First-principles data

AlIr$_2$Zn (space group P4/mmm), Cu$_{\mathrm{Ir}}$, 1 out of 16 by DFT (PBEsol) => ΔE$_{sub}$ 0.6 eV